Computed values

| Formula | Space group | Case | Method | Remark | Result |
|---|---|---|---|---|---|
| amorphous In-Zn oxide (In:Zn = 5:1) | - | O atom (neighbours In at 2.17 Å (which has 6 O), In at 2.17 Å (6 O), In at 2.24 Å (6 O), In at 2.30 Å (5 O); 2.86 Å from the defect) at an O vacancy with one H 2.1 Å away (charge -1; as H on metal; the missing O was bonded to 3 In; the metals nearest to the vacant site are In at 1.7 Å, In at 1.8 Å, In at 2.2 Å, In at 3.6 Å and In at 3.9 Å) | LAK ΔSCF on r2SCAN geometries | not checked against measurements; a learned potential made the glass; the structure isn't a minimum in HSE06; metals trap two of the electrons, and in HSE06 such forms are almost never as stable as charge +1; without the cell's charged background, about 0.2 eV higher per unit of positive charge | O 1s core-level binding energy shift relative to the O average in the defect-free film -0.17 eV |
| HfO2-covered Si(001) | - | added O atom (bonded to 1 Si at 1.60 Å and 1 Hf at 2.08 Å with an angle of 162°; 0.6 Å into the amorphous HfO2 from the interface) at a Si dangling bond (backed by three Si) with added O (charge -1; 0.1 Å into the amorphous HfO2 from the interface) in a stack | r2SCAN ΔSCF on HSE06 geometries | atoms' shifts narrowly missed their lab check; one small model of the interface | O 1s binding energy shift relative to the average inside the defect-free amorphous HfO2 -1.01 eV |
| amorphous GaZnO_x (Ga/Zn = 1/5) | - | O atom (neighbours Ga at 1.83 Å (which has 4 O), Zn at 2.04 Å (4 O), Zn at 2.08 Å (4 O), Zn at 2.23 Å (5 O); 3.88 Å from the defect) at an O vacancy (charge +2; the missing O was bonded to 4 Zn; nearest metals Zn at 1.6 Å, Zn at 1.9 Å, Zn at 2.2 Å, Zn at 2.5 Å and Zn at 3.1 Å) | r2SCAN ΔSCF | not checked against measurements; a learned potential made the glass; includes a lasting rearrangement of the glass; without the cell's charged background, about 0.2 eV higher per unit of positive charge | O 1s core-level binding energy shift relative to the O average in the defect-free film -0.10 eV |
| amorphous In2O3 | - | O atom (neighbours In at 2.09 Å (which has 6 O), In at 2.12 Å (6 O), In at 2.19 Å (5 O); 3.82 Å from the defect) at interstitial H (charge -1; as H on metal; nearest metals In at 1.9 Å, In at 2.1 Å, In at 2.9 Å, In at 3.3 Å and In at 3.4 Å) | LAK ΔSCF on r2SCAN geometries | not checked against measurements; a learned potential made the glass; usually not the lowest form at this charge; without the cell's charged background, about 0.2 eV higher per unit of positive charge | O 1s core-level binding energy shift relative to the O average in the defect-free film -0.67 eV |
| hydroxylated α-Al2O3 (0001) facet with bridge-bonded OH at a surface concentration of 15.3/nm² | - | O atom (in C4H10AlO4; bonded to H and O; accepting an H bond from O, donating an H bond to O) of the adsorbed product of the step O-AlMe(OiPr)* + O3 → O-AlMe(OCMe2-OOOH)* (earlier: AlMe2(OiPr) monomer binds at O-H and loses Me as CH4), adsorption density 0.73 nm⁻² | PBEsol ΔSCF on r2SCAN+rVV10 geometries | not checked against measurements; the product may have lower forms; less sure, as electrons probably drifted into a level that the hole pulls down | O 1s BE shift (reference: O attached to O in O3 vapor) -4.36 eV |
| Al2SiO5-on-GaN heterostructure with (0001) substrate orientation | - | O atom (bonded to 1 Si at 1.67 Å and 2 Al at 1.76 to 1.79 Å; 3.1 Å from the defect's centre; 2.3 Å into the amorphous Al2SiO5 from the interface at the Ga face (0001) of GaN) at a Ga dangling bond (backed by three N) with added Cl (charge 0; 0.1 Å into the GaN from the interface at the Ga face (0001) of GaN) in a stack | PBEsol ΔSCF on HSE06 geometries | atoms' shifts narrowly missed their lab check; one small model of the interface; includes a wider rearrangement of the stack | change in the same atom's O 1s binding energy on introducing the defect 0.61 eV; initial-state component of the O 1s CLS vs. the same atom in the defect-free cell 0.45 eV; final-state term of ΔEB(O 1s) relative to the same atom in the defect-free model 0.16 eV |
| Al2O3 on GaSb(001) (Ga-term.) | - | O atom (bonded to 2 Al at 1.71 to 1.74 Å with an angle of 123°; 0.3 Å into the amorphous Al2O3 from the interface) in a stack | r2SCAN ΔSCF on HSE06 geometries | atoms' shifts narrowly missed their lab check; one small model of the interface | O 1s BE shift (reference: mean peak position inside the amorphous Al2O3 film) -1.94 eV |
| a-Al2O3-coated a-SiO2 | - | O atom (bonded to 1 H at 1.00 Å and 2 Al at 1.85 to 1.92 Å; bonded to the added H; 2.6 Å into the amorphous Al2O3 from the interface) at an O vacancy with added 2 H (charge +2; 1.8 Å into the amorphous Al2O3 from the interface) in a stack | HSE06 ΔSCF | atoms' shifts narrowly missed their lab check; one small model of the interface; includes a wider rearrangement of the stack | change in the same atom's O 1s binding energy on introducing the defect 2.60 eV |
| cubic Sc2O3 | Ia-3 | vacancy of Sc next to interstitial H, charge 0, on the Sc site with 6 O at 2.08 to 2.16 Å, atom: O with 3 Sc at 2.01 to 2.04 Å, 2.4 Å from the defect | PBEsol ΔSCF on r2SCAN geometries | such values missed their lab check | O 1s core-level shift (CLS) referenced to the ideal bulk crystal -0.68 eV |
| amorphous InZnO_x (In/Zn = 2/1) | - | hydroxyl's O at two interstitial H from a split H2 (charge 0) | r2SCAN ΔSCF | a learned potential made the glass | mean O 1s core-level binding-energy shift over 4 sites (relative to the O mean in the defect-free film) 1.62 eV; O 1s chemical shift with respect to the average O 1s binding energy in the defect-free film, lowest of 4 sites 1.17 eV; ΔBE(O 1s) relative to the O mean in the defect-free film (max of 4 sites) 1.99 eV; 1σ width of the O 1s core-level shift (CLS) distribution for 4 sites 0.34 eV |
| amorphous SiO2 on β-Ga2O3(001) | - | mean line of the regular O atoms inside the amorphous SiO2 in a stack | HSE06 ΔSCF | one small model of the interface; includes this model's interface dipole | O 1s photoemission peak shift on the binding-energy scale, measured from the mean position inside the β-Ga2O3 0.85 eV |
| HfO2/SiO2 gate stack on Si(001) | - | O atom (bonded to 3 Hf at 1.99 to 2.68 Å; 2.5 Å from the defect's centre; 3.3 Å into the amorphous HfO2 from the SiO2/HfO2 interface nearest the channel's upper face) at an O vacancy (charge 0; 1.6 Å into the amorphous HfO2 from the SiO2/HfO2 interface nearest the channel's upper face) in a stack | HSE06 ΔSCF | atoms' shifts narrowly missed their lab check; one small model of the interface; atoms move off their sites; the defect has rebonded away from its first site; includes this model's interface dipole | O 1s XPS chemical shift from the mean line inside the amorphous SiO2 on the top face of the channel in the defect-free stack -2.56 eV |
| a-HfO2-coated a-SiO2 | - | O atom (bonded to 1 Si at 1.63 Å and 2 Hf at 2.15 to 2.17 Å; 4.7 Å from the defect's centre; 0.2 Å into the amorphous SiO2 from the interface) at an O vacancy with added 2 F (charge 0; 0.8 Å into the amorphous HfO2 from the interface) in a stack | r2SCAN ΔSCF on HSE06 geometries | atoms' shifts narrowly missed their lab check; one small model of the interface; includes a wider rearrangement of the stack | change in the same atom's O 1s binding energy on introducing the defect 0.80 eV |
| wurtzite AlN | - | Al-site Y next to N-site O, charge -1, atom: O with 3 Al at 1.76 to 1.93 Å and 1 Y at 2.18 Å, part of the defect | HSE06 ΔSCF on r2SCAN geometries | such values missed their lab check | O 1s XPS chemical shift vs. O on the N site (q = +1) -3.11 eV |
| hydroxyl-covered monoclinic HfO2(-111) with OH densities of 2.3 nm⁻² (terminal) and 2.3 nm⁻² (bridging) | - | O atom (in C3H8AlO2; bonded to H and Al) of the adsorbed product of the step O-AlMe(OiPr)* + H2O → O-Al(OH)(OiPr)* + CH4 (earlier: AlMe2(OiPr) monomer binds at O-H and loses Me as CH4), adsorption density 0.76 nm⁻² | r2SCAN ΔSCF on r2SCAN+rVV10 geometries | not checked against measurements; the product may have lower forms | XPS chemical shift of O 1s vs. O bonded to 2 H in H2O(g) -2.94 eV; initial-state O 1s chemical shift referenced to O bonded to 2 H atoms in the free H2O molecule -0.77 eV; electronic relaxation part of the oxygen 1s XPS shift, referenced to O attached to 2 H in H2O vapour -2.17 eV |
| amorphous In-Ga-Zn oxide (In:Ga:Zn = 10:1:1) | - | O atom (neighbours In at 2.13 Å (which has 6 O), In at 2.16 Å (6 O), In at 2.28 Å (6 O), In at 2.30 Å (6 O)), defect-free, quenched sample 6 | HSE06 ΔSCF on r2SCAN geometries | not checked against measurements; a learned potential made the glass | O 1s core-level binding energy shift relative to the O average in the defect-free film -0.34 eV |
| amorphous Ga-Zn oxide (Ga:Zn = 2:1) | - | O atom (neighbours Ga at 1.85 Å (which has 4 O), Ga at 1.87 Å (3 O), Zn at 1.93 Å (4 O); 2.94 Å from the defect) at an O vacancy holding one H (charge -1; as H on metal; the missing O was bonded to 3 Ga; nearest metals Ga at 1.7 Å, Ga at 1.8 Å, Ga at 2.2 Å, Zn at 2.9 Å and Ga at 3.1 Å) | HSE06 ΔSCF on r2SCAN geometries | not checked against measurements; a learned potential made the glass; metals trap two of the electrons; without the cell's charged background, about 0.2 eV higher per unit of positive charge | O 1s core-level binding energy shift relative to the O average in the defect-free film -0.55 eV |
| amorphous GaZnO_x (Ga/Zn = 5/1) | - | O atom (neighbours Ga at 1.91 Å (which has 4 O), Ga at 1.93 Å (4 O), Ga at 2.00 Å (4 O); 2.1 Å from the defect) at an O vacancy (charge +2; the missing O was bonded to 3 Ga; nearest metals Ga at 1.9 Å, Ga at 2.8 Å, Ga at 2.9 Å, Ga at 3.1 Å and Ga at 3.6 Å) | LAK ΔSCF on r2SCAN geometries | not checked against measurements; a learned potential made the glass; includes a lasting rearrangement of the glass; without the cell's charged background, about 0.2 eV higher per unit of positive charge | O 1s core-level binding energy shift relative to the O average in the defect-free film 0.95 eV |
| a-InGaZnO (In:Ga:Zn = 2:3:1) | - | O atom (neighbours Ga at 1.92 Å (which has 4 O), Ga at 1.93 Å (4 O), Zn at 2.22 Å (4 O), Zn at 2.25 Å (4 O); 1.72 Å from the defect) at an O vacancy (charge +2; the missing O was bonded to 2 Ga and 1 Zn; nearest metals Ga at 2.0 Å, Zn at 2.1 Å, Zn at 2.7 Å, Ga at 3.2 Å and Ga at 3.2 Å) | HSE06 ΔSCF on r2SCAN geometries | not checked against measurements; a learned potential made the glass; includes a lasting rearrangement of the glass; without the cell's charged background, about 0.2 eV higher per unit of positive charge | O 1s core-level binding energy shift relative to the O average in the defect-free film 1.18 eV |
| amorphous HfO2 on single-layer MoS2 | - | O atom (bonded to 2 Hf at 1.96 to 1.98 Å with an angle of 136°; 3.1 Å from the defect's centre; 2.1 Å into the amorphous HfO2 from the interface) at an O dangling bond (backed by three Hf) (charge -1; 2.0 Å into the amorphous HfO2 from the interface) in a stack | PBEsol ΔSCF on HSE06+D3(BJ) geometries | atoms' shifts narrowly missed their lab check; one small model of the interface | change in the same atom's O 1s binding energy on introducing the defect -0.19 eV; initial-state component of the O 1s CLS vs. the same atom in the defect-free cell -0.21 eV; final-state term of ΔEB(O 1s) relative to the same atom in the defect-free model 0.02 eV |
| amorphous Al2O3 layer between (110)-oriented molybdenum electrodes with an additional 6.2 oxygen atoms per square nanometre | - | O atom (bonded to 1 B at 1.37 Å and 1 Al at 1.77 Å with an angle of 119°; bonded to the added B; 2.5 Å into the amorphous Al2O3 from the electrode's outer plane) at interstitial B (1.2 Å outside the electrode's outer plane) in a stack | PBEsol ΔSCF on r2SCAN geometries | atoms' shifts narrowly missed their lab check; one small model of the interface; the stack has a lower, rebuilt form; includes a wider rearrangement of the stack; atoms move off their sites; the shift's zero is unsure by a few tenths of an eV | O 1s CLS vs. the mean BE 3–5.5 Å from the metal in defect-free a-Al2O3 -0.55 eV; initial-state contribution to the O 1s core-level shift relative to the average line 3 to 5.5 Å from the metal in defect-free amorphous Al2O3 0.21 eV; total minus initial-state O 1s binding-energy shift, both referenced to the average 3–5.5 Å from the metal in amorphous Al2O3 without the defect -0.76 eV |
| monoclinic Ga2O3 | - | O-site C next to Ga-site Be, charge +3, on the Ga site with 6 O at 1.94 to 2.07 Å and the O site with 4 Ga at 1.87 to 2.07 Å, atom: O with 1 C at 1.30 Å and 1 Ga at 1.95 Å, 1.3 Å from the defect | PBEsol ΔSCF on r2SCAN geometries | such values missed their lab check | O 1s XPS chemical shift vs. the equivalent site in the defect-free crystal 2.79 eV; O 1s BE shift referenced to the mean over O sites in the pristine host 2.57 eV |
| nitrided SiO2 on the (0001) and (000-1) faces of 4H-SiC | - | O atom (bonded to 2 Si at 1.61 to 1.68 Å with an angle of 125°; 2.5 Å from the defect's centre; 0.9 Å into the amorphous SiO2 from the interface at the Si face (0001) of 4H-SiC) at an O vacancy with added H (charge +1; 0.8 Å into the amorphous SiO2 from the interface at the Si face (0001) of 4H-SiC) in a stack | HSE06 ΔSCF | atoms' shifts narrowly missed their lab check; one small model of the interface; a lower structure may be missing | O 1s binding energy shift relative to the average inside the defect-free amorphous SiO2 0.40 eV |
| hydroxylated (0001) surface of hexagonal La2O3 with 10.0 OH groups per nm² | - | surface O atom (bonded to 2 La, and to Ta of the adsorbate; level with the adsorbate-free surface's top heavy atom) beside the adsorbed product of the step O-Ta(NMe2)4* + H2O → O-Ta(NMe2)3(OH)* + HNMe2 (earlier: Ta(NMe2)5 binds at O-H and loses NMe2 as HNMe2), adsorption density 0.83 nm⁻² | HSE06 ΔSCF on r2SCAN+rVV10 geometries | its lab check passed, but had no case like this; one of several forms of this termination; the surface is metastable, as it has a lower form; the substrate's O line converged slowly; the product may have lower forms; a little less sure, as it converged slowly | binding energy offset of the oxygen 1s photoemission peak from the substrate's own peak 0.74 eV |
| amorphous GaZnO_x (Ga/Zn = 1/2) | - | O atom (neighbours Ga at 1.87 Å (which has 4 O), Ga at 1.88 Å (4 O), Ga at 1.91 Å (4 O)), defect-free, melt-quenched sample 3 | r2SCAN ΔSCF | not checked against measurements; a learned potential made the glass | O 1s core-level binding energy shift relative to the O average in the defect-free film 1.04 eV |
| alpha-quartz GeO2 | P3121 | Y on Ge's site next to interstitial H, charge 0, atom: O with 1 Ge at 1.71 Å and 1 Y at 2.07 Å, 2.1 Å from the defect | PBEsol ΔSCF on r2SCAN geometries | such values missed their lab check | O 1s core-level shift (CLS) referenced to the ideal bulk crystal -1.47 eV |
| a-Al2O3-coated a-InGaZn4O7 | - | O atom (bonded to 1 H at 0.97 Å and 2 Al at 1.87 to 1.88 Å; bonded to the added H; 2.7 Å into the amorphous Al2O3 from the interface) at an O vacancy with added 2 H (charge +4; 1.6 Å into the amorphous Al2O3 from the interface) in a stack | PBEsol ΔSCF on HSE06 geometries | atoms' shifts narrowly missed their lab check; one small model of the interface; includes a wider rearrangement of the stack; atoms move off their sites; the passivant doesn't stay bonded at the defect | O 1s binding energy shift relative to the average inside the defect-free amorphous Al2O3 2.28 eV; ΔE_init(O 1s) relative to the mean binding energy inside defect-free a-Al2O3 1.91 eV; final-state term in ΔEB(O 1s), taking the interior mean of the defect-free amorphous Al2O3 as zero 0.37 eV |
| Al2O3-covered Ge(001) | - | O atom (bonded to 3 Al at 1.70 to 1.87 Å; 2.5 Å from the defect's centre; 3.1 Å into the amorphous Al2O3 from the interface) at an O vacancy (charge 0; 3.5 Å into the amorphous Al2O3 from the interface) in a stack | r2SCAN ΔSCF on HSE06 geometries | atoms' shifts narrowly missed their lab check; one small model of the interface | change in the same atom's O 1s binding energy on introducing the defect 0.40 eV |
| amorphous HfO2 on amorphous Al2O3 | - | O atom (bonded to 3 Hf at 2.04 to 2.26 Å; 4.1 Å from the defect's centre; 4.2 Å into the amorphous HfO2 from the interface) at an O vacancy (charge +2; 0.5 Å into the amorphous HfO2 from the interface) in a stack | PBEsol ΔSCF on HSE06 geometries | atoms' shifts narrowly missed their lab check; one small model of the interface; includes a wider rearrangement of the stack; atoms move off their sites | change in the same atom's O 1s binding energy on introducing the defect 1.08 eV; initial-state component of the O 1s CLS vs. the same atom in the defect-free cell 1.09 eV; final-state term of ΔEB(O 1s) relative to the same atom in the defect-free model -0.01 eV |
| a-HfO2-coated a-InGaZn4O7 | - | O atom (bonded to 1 H at 0.99 Å, 1 Zn at 2.05 Å and 1 In at 2.15 Å; bonded to the added H; 3.4 Å into the amorphous InGaZn4O7 from the interface) at an O vacancy with added NH (charge +6; 1.6 Å into the amorphous InGaZn4O7 from the interface) in a stack | HSE06 ΔSCF | atoms' shifts narrowly missed their lab check; one small model of the interface; includes a wider rearrangement of the stack; an unsure alignment; atoms move off their sites; the passivant doesn't stay bonded at the defect | O 1s binding energy shift relative to the average inside the defect-free amorphous InGaZn4O7 1.15 eV |
| amorphous In-Ga oxide (In:Ga = 3:1) | - | O atom (neighbours Ga at 1.93 Å (which has 4 O), In at 2.11 Å (5 O), In at 2.21 Å (6 O), In at 2.24 Å (6 O)), defect-free, quenched sample 5 | r2SCAN ΔSCF | not checked against measurements; a learned potential made the glass | O 1s core-level binding energy shift relative to the O average in the defect-free film 0.75 eV |
| a-InGaZnO (In:Ga:Zn = 3:1:1) | - | O atom (of a hydroxyl; neighbours In at 2.17 Å (which has 5 O), In at 2.37 Å (6 O), In at 2.55 Å (6 O); H at 0.993 Å; 0.99 Å from the defect) at interstitial H (charge +1; as a hydroxyl; nearest metals In at 2.4 Å, Zn at 2.6 Å, In at 2.6 Å, In at 2.9 Å and Ga at 3.0 Å) | HSE06 ΔSCF on r2SCAN geometries | a learned potential made the glass; without the cell's charged background, about 0.2 eV higher per unit of positive charge | O 1s core-level binding energy shift relative to the O average in the defect-free film 1.25 eV |